With rev-vdW-DF2, we obtain for r-boron nitride in R3m ((0001) plane strained biaxially by +2%) a lowest zone-center optical phonon frequency (negative if imaginary) of 747.5 1/cm. With DFT-PBEsol, we obtain for Cs3TeO4F in P-43m (+3% biaxial strain in the (111) plane) a lowest zone-center optical phonon frequency (negative if imaginary) of 36.86 1/cm, an average electronic part of the relative permittivity of 2.576, a polarization-averaged long-wavelength refractive index of 1.605 and a double refraction (ne − no) of 0.002. Calculations on HP1-silicon(IV) sulfide in P21/c (uniaxially strained by +2.4% along [010], zero transverse strain) with rVV10 yield a lowest zone-center optical phonon frequency (negative if imaginary) of 77.73 1/cm. Calculations on Ca3TaO4 in P2/c with DFT-HSE06 yield a lowest zone-center optical phonon frequency (negative if imaginary) of -115.8 1/cm.